DFT results

When Zr_i in monoclinic zirconia (P2_1/c) (charge -1, spin 1/2, about C1 symmetry, nucleus: Zr with 6 O at 2.13 to 2.48 Å and 2 Zr at 2.63 to 2.67 Å, part of the defect, 2.67 Å from the atom with the most spin) is calculated with PBEsol on HSE06 geometries (remark: hardly checked against measurements for such a metal; much of the isotropic part may be the PAW potential's error; the isotropic part is numerically unsure by about 3 MHz; the orbital term is left out, and may be large; the isotropic part lacks core polarization), the a_iso(⁹¹Zr) is -33.6 MHz.
When the V_Zr–V_O center in monoclinic HZO (HfZrO4) (Pc) (polar orthorhombic phase, Hf and Zr in alternate (001) planes, charge -1, spin 1/2, on the O site with 1 Hf and 2 Zr at a mean 2.11 Å, about C1 symmetry, nucleus: Zr with 8 O at 2.04 to 2.73 Å, 2.73 Å from the atom with the most spin) is calculated with HSE06 (remark: this charge is never the stable one; the isotropic part is numerically unsure by about 3 MHz; the isotropic part lacks core polarization), the a_iso(⁹¹Zr) is 4.76 MHz.